* rhodium (Rh) in Fm-3m, (111) cleavage through a layer of substitutional In on Rh sites, 4.0 In atoms/nm² (1 per 4 primitive surface cells), charge-neutral supercell, cleaved between atomic layers 2.19 Å apart: r²SCAN+rVV10 on r²SCAN geometries (remark: the same calculation in r2SCAN missed its lab check; r2SCAN probably overstates the clean faces' magnetism) change in the relaxed work of separation per In atom (its segregation energy from the crystal to the new surface, negative if it embrittles) -1.20 eV, relative change in the relaxed work of separation (from the pure crystal's) -14.4 %
* Ru in P63/mmc, cleavage through a sheet of In on Ru sites in the (0001) plane, 3.95 In per nm² or 1 per 4 primitive cells of the plane, neutral cell, cut between atomic planes 2.13 Å apart: RPBE on rescaled r²SCAN geometries (remark: the same calculation in r2SCAN missed its lab check; may be of another magnetic state) change in the relaxed work of separation per In atom (its segregation energy from the crystal to the new surface, negative if it embrittles) -2.28 eV, relative change in the relaxed work of separation (from the pure crystal's) -28.9 %